Simulation summary

Q: What does PBE+D3(BJ) give for HfSSe (P2/m, #10) (-1% [001] uniaxial strain) (remark: without LO-TO splitting)?
A: The highest zone-center phonon is 311 cm-1.

Task: estimate the HSE06@PBE result for CdHgMg₂Se₄ (Pmm2, #25) (strained +4.5% in shear between [010] and [100]).
Answer: computed band gap 1.69 eV

Q: What does DFT-PBEsol give for GaAl3As4 (Amm2) (-3% uniaxial strain along [100]) (remark: without LO-TO splitting)?
A: The highest zone-center phonon is 385 cm-1.

Q: What does PET-OMAD-S (machine-learned potential) give for IrNiSi₂ (Pmn2₁, #31) ((001)-plane biaxial strain: +3%)?
A: The energy relative to the unstrained cell is 21.01 meV/atom and the mean in-plane stress, positive in tension is 8.031 GPa.

Q: What does DFT (r2SCAN) give for Li₂TaNbO₆ (R3, #146)?
A: The lattice constant a is 5.134 Å, the lattice constant c is 13.85 Å, the density is 6.048 g/cm³, the mean distance to the nearest neighbour is 1.927 Å, the shortest distance from O to its first shell of neighbours is 1.894 Å and the longest distance from O to its first shell of neighbours is 2.279 Å.

Task: estimate the DFT-PBEsol result for PtNi₃Ge₂Si₂ (Pm, #6).
Answer: shortest distance from Ge to its first shell of neighbours 2.305 Å and longest distance from Ge to its first shell of neighbours 2.888 Å

Q: What does DFT-PBEsol give for CrNiSe₂ (P3̄m1, #164) (under 5 GPa pressure)?
A: The change in volume is -4.176 %.

Task: estimate the DFT-PBEsol result for SiCO₄ (P2₁, #4) (+2.4% (001) biaxial strain, out-of-plane dimension fixed).
Answer: energy relative to the unstrained cell 4.410 meV/atom and mean in-plane stress, positive in tension 3.412 GPa

Q: What does DFT-PBE give for AlGaNAs (Pm, #6)?
A: The density of states within about 0.4 eV of the Fermi level is 0.089 states/eV per atom.

Q: What does DFT (r2SCAN) give for LiVNbO4 (P4322)?
A: The magnetic moment is 0.00 μB/atom.

Q: What does DFT-PBEsol give for LiBi₆Se₈ (R3̄, #148)?
A: The volume is 27.1 Å³/atom.

Task: estimate the DFT-PBEsol result for B₃NP₂ (Imm2, #44) ((100)-plane biaxial strain: +1%).
Answer: volume 9.7 Å³/atom

Q: What does DFT (r2SCAN) give for TaNb4N5 (P-6m2) (+1.2% biaxial strain in the (11-20) plane)?
A: The strain normal to the (11-20) plane is -0.644 %.

Task: estimate the hybrid DFT (HSE06) result for AgVO₃ (Fd3̄m, #227).
Answer: computed band gap 1.95 eV

Task: estimate the DFT-PBE result for hexagonal BaVS₃.
Answer: density of states within about 0.2 eV of the Fermi level 0.672 states/eV per atom, spin polarisation near the Fermi level 80.95 % and largest spin moment on one atom 0.774 μB

Q: What does DFT-PBE give for ordered Zr₀.₂₅Ti₀.₇₅O₂ (C2/m, #12) (under 6 GPa pressure)?
A: The volume is 10.9 Å³/atom.